Computed values

* the third transition state in the aqueous cleavage of the Zn-O bond of Zn(OH)(H2O)2-OSn(OH)3 (a cluster model of an oxide of In, Ga, Zn or Sn, such as IGZO or ITO) by H2O2 (keeping its O-O bond), 3 further explicit waters, etchant at 1 mol/L, a path on which the metal first binds the new group; at this point: Zn-O breaks: ωB97M-V/SMD//B3LYP-D4 Wiberg bond index of the Zn–O bond to the leaving group 0.03, charge of the central Zn in Knizia's intrinsic atomic orbital scheme 1.56 e, IAO-derived partial atomic charge on the O being displaced -0.92 e